{"compound": "Y5GaBi2", "space_group": "Pbam", "method": "r²SCAN+rVV10", "formation energy [eV/atom]": -0.79}
{"compound": "Hf₄C₂Te", "space_group": "R3̄m", "method": "r²SCAN", "volume [Å³/atom]": 17.2}
{"compound": "Ti₆O", "space_group": "P3̄1c", "method": "r²SCAN", "unscreened plasma energy of free electrons [eV]": 2.18, "lowest plasmon [eV]": 9.59, "sunlight absorbed by an opaque piece [%]": 42, "daylight through a 10 nm film [%]": 17, "width of hyperbolic range [eV]": 0.00, "mean interband ε2 from 800 to 2500 nm": 39}
{"compound": "Zn3Ga7", "space_group": "C2/m", "method": "r²SCAN", "reflectance (450 nm) [%]": 92, "reflectance (550 nm) [%]": 93, "reflectance (633 nm) [%]": 92, "reflectance (650 nm) [%]": 92}
{"compound": "ZnSb", "space_group": "P21/c", "method": "r²SCAN+rVV10", "energy above hull [meV/atom]": 6, "cohesive energy [eV/atom]": 2.29, "density [g/cm³]": 6.18, "formation energy with spin-orbit coupling [eV/atom]": -0.048, "lab value": "ZnSb (Pbca): density 6.383 g/cm³, formation enthalpy -3.6 kcal/mol (298 K)"}
{"compound": "Mg₃AuGa₃", "space_group": "C2/m", "method": "r²SCAN", "nearest neighbours (Ga–Ga) [Å]": 2.56, "nearest neighbours (Au–Ga) [Å]": 2.63, "nearest neighbours (Mg–Ga) [Å]": 2.71, "nearest neighbours (Mg–Au) [Å]": 2.77}
{"compound": "elpasolite Cs₂NaTbCl₆", "method": "r²SCAN+rVV10", "mean Bader charge (Cs) [e]": 0.88, "mean Bader charge (Na) [e]": 0.88, "mean Bader charge (Tb) [e]": 2.11, "mean Bader charge (Cl) [e]": -0.79}
{"compound": "SrGeSe₂", "space_group": "Pmc2₁", "method": "r²SCAN+rVV10", "mean Bader basin volume (Sr) [Å³]": 18.4, "mean Bader basin volume (Ge) [Å³]": 21.1, "mean Bader basin volume (Se) [Å³]": 31.9}
{"compound": "Sc₄AsSe₄", "space_group": "I4/m", "method": "r²SCAN", "elastic constant (C11) [GPa]": 138, "elastic constant (C12) [GPa]": 21.7, "elastic constant (C13) [GPa]": 30.2, "elastic constant (C33) [GPa]": 164, "elastic constant (C44) [GPa]": 37.2, "elastic constant (C66) [GPa]": 45.0}
{"compound": "La5CO4", "space_group": "I4/m", "method": "r²SCAN", "formation energy [eV/atom]": -2.54}
{"compound": "CaLuGaO₄", "space_group": "Pnma", "method": "r²SCAN shifted to the HSE06 gap", "refractive index at 589 nm (along a)": 1.83, "refractive index at 589 nm (along b)": 1.84, "refractive index at 589 nm (along c)": 1.84}
{"compound": "NaPuSnBr6", "space_group": "P-31c", "method": "r²SCAN+rVV10", "electron mass (in the ab plane) [m_e]": 18, "electron mass (along c) [m_e]": 24}
{"compound": "Zr₂Co₂Zn", "space_group": "Immm", "method": "r²SCAN", "quadrupole coupling size (Co) [MHz]": 9.33, "highest NQR line (Co) [MHz]": 1.81, "field gradient Vzz (Zn) [×10²¹ V/m²]": 7.97, "field gradient's asymmetry (Zn)": 0.74, "quadrupole coupling size (Zn) [MHz]": 23.5, "highest NQR line (Zn) [MHz]": 6.50}
{"compound": "Ba₄CoOs₂O₁₂", "space_group": "R3̄m", "method": "HSE", "sizes of the largest moments within atomic spheres (Co) [μB]": 2.67, "sizes of the largest moments within atomic spheres (Os) [μB]": 0.39}
{"compound": "TlAgRe₂O₈", "space_group": "C2/m", "method": "r²SCAN", "r2SCAN gap without the coupling [eV]": 3.04}
{"compound": "BiNbSe2", "space_group": "R-3m", "method": "r²SCAN", "states at the Fermi level per eV per atom of its element (Bi 6s)": 0.024, "states at the Fermi level per eV per atom of its element (Bi 6p)": 0.58, "states at the Fermi level per eV per atom of its element (Nb 4d)": 1.09, "states at the Fermi level per eV per atom of its element (Se 4p)": 0.18}
{"compound": "PrNdO₂(CN₂)", "space_group": "P3m1", "method": "r²SCAN", "formation energy [eV/atom]": -2.25}
{"compound": "NaTl₂GaBr₄", "space_group": "P2/m", "method": "HSE", "calculated least direct gap [eV]": 2.27, "calculated band gap with spin-orbit coupling [eV]": 2.05, "calculated least direct gap with spin-orbit coupling [eV]": 2.12}
{"compound": "La6Rh3Te", "space_group": "P21/m", "method": "r²SCAN", "states at Fermi level with spin-orbit coupling [per eV per atom]": 0.68}
{"compound": "Li3LuBr6", "space_group": "C2/c", "method": "r²SCAN+rVV10", "electron mass (at 5° from a) [m_e]": 1.1, "electron mass (along b) [m_e]": 1.2, "electron mass (at 5° from the normal to the ab plane) [m_e]": 1.3}
{"compound": "La₂Ni₂Pd₅In", "space_group": "P4/mbm", "method": "r²SCAN", "mean Bader charge (La) [e]": 1.47, "mean Bader charge (Ni) [e]": -0.19, "mean Bader charge (Pd) [e]": -0.59, "mean Bader charge (In) [e]": 0.38}
{"compound": "LiNd₆O₄(BO₃)₃F₂", "space_group": "C2/c", "method": "r²SCAN", "mean Bader charge (Li) [e]": 0.90, "mean Bader charge (Nd) [e]": 2.26, "mean Bader charge (B) [e]": 2.41, "mean Bader charge (O) [e]": -1.54, "mean Bader charge (F) [e]": -0.84}
{"compound": "C₁₄H₁₃PS", "space_group": "P2₁", "method": "r²SCAN+rVV10", "energy above hull [meV/atom]": 120, "cohesive energy [eV/atom]": 5.03, "density [g/cm³]": 1.38}
{"compound": "ordered Zr₂Sn₀.₅Ge₀.₅C", "space_group": "P6̄m2", "method": "r²SCAN", "formation energy [eV/atom]": -0.89}